Calculated properties

Q: What does r²SCAN give for HfTa3Ni3Al5 (Cm)?
A: The energy relative to competing phases is 71 meV per atom, the atomisation energy per atom is 5.67 eV per atom and the electronic DOS g(EF) is 0.63 per eV per atom.